First-principles data

Crystal; Case; Theory; Remark; Result
transition state for diffusion of P into the Si-terminated C54-TiSi2(111) surface; axes a < b < c, 1.5 P atoms/nm², between its most stable site on the surface and that up to 2.15 Å deep; rev-vdW-DF2; "the clean surface is partly reconstructed; the saddle leads to a state with a displaced host atom"; "largest atomic displacement in the host lattice 1.91 Å; host strain energy E_strain 3.86 eV"
transition state for diffusion of Cl into the Al-terminated θ-CuAl2(001) surface; 1.4 Cl atoms/nm², between its most stable site up to 2.15 Å deep and that 2.15 to 5 Å deep; rev-vdW-DF2; -; "largest atomic displacement in the host lattice 1.03 Å; host strain energy E_strain 1.97 eV"
O_ad on ScSi(010) (Sc termination); axes c < a < b, the most weakly bound atom of an adsorbed layer of 5.2 O atoms/nm² (3 per cell), with the others left on the surface, most stable site; rev-vdW-DF2; -; "maximum displacement of a substrate atom due to all O atoms in the supercell 0.67 Å; O-induced host strain energy (supercell total for all O atoms) 2.24 eV"
transition state for diffusion of O into the Ru/Si-terminated CsCl-type RuSi(110) surface; the most weakly bound atom of an adsorbed layer of 9.6 O atoms/nm² (7 per cell), with the others left on the surface, between its most stable site up to 2.15 Å deep and that 2.15 to 4.3 Å deep; rev-vdW-DF2; "the layer reconstructs the surface, and other reconstructions may be lower; a whole plane shifted sideways, so it may depend on the slab's size; the saddle leads to a state with another adatom moved"; "maximum displacement of a substrate atom due to all O atoms in the supercell 1.51 Å; O-induced host strain energy (supercell total for all O atoms) 7.05 eV"
atomic S on the Si-terminated TaSi2(10-12) surface; 1.0 S atoms/nm², most stable site; rev-vdW-DF2; -; "largest atomic displacement in the host lattice 0.96 Å; host strain energy E_strain 0.59 eV"
subsurface interstitial O in the TiN(100) slab; the most weakly bound atom of an adsorbed layer of 5.6 O atoms/nm² (4 per cell), with the others left on the surface, most stable site up to 2.15 Å deep; rev-vdW-DF2; a host atom moved far off its site; "maximum displacement of a substrate atom due to all O atoms in the supercell 1.36 Å; O-induced host strain energy (supercell total for all O atoms) 7.94 eV"
the transition state for diffusion of H into the Ni-terminated δ-Ni2Si(100) surface; axes b < a < c, the most weakly bound atom of an adsorbed layer of 9.6 H atoms/nm² (5 per cell), with the others left on the surface, between its most stable site on the surface and that up to 2.15 Å deep; rev-vdW-DF2; -; "maximum displacement of a substrate atom due to all H atoms in the supercell 0.44 Å; H-induced host strain energy (supercell total for all H atoms) 1.01 eV"
Pt(111) with H at the transition state for inward diffusion; the most weakly bound atom of an adsorbed layer of 10.6 H atoms/nm² (5 per cell), with the others left on the surface, between its most stable site up to 2.15 Å deep and that 2.15 to 4.3 Å deep; rev-vdW-DF2; -; "maximum displacement of a substrate atom due to all H atoms in the supercell 0.13 Å; H-induced host strain energy (supercell total for all H atoms) 0.46 eV"